| Compound | Space group | System | Functional | Work function Φ [eV] |
|---|---|---|---|---|
| Ho₂Pd₂Pb | #127 | (210) slab | DFT (r2SCAN) | 4.06 |
| Sc₂MnNi₃ | #194 | (101̄0) slab | DFT (r2SCAN) | 3.51 |
| Hf₆CN₂ | #162 | (0001) slab | DFT (r2SCAN) | 4.53 |
| Ti4CuN2 | R-3m | (10-17) surface | DFT (r2SCAN) | 3.71 |
| holmium tritelluride | #63 | (010) slab | r2SCAN+D4 | 4.93 |
| Nd₂MgNi₂ | #127 | (201) slab, non-spin-polarized | DFT (r2SCAN) | 3.05 |
| LiNi₄O₅ | #87 | (001) slab | DFT (r2SCAN) | 4.54 |
| Sc₂Mn₃Ir | #12 | (311̄) slab | DFT (r2SCAN) | 3.72 |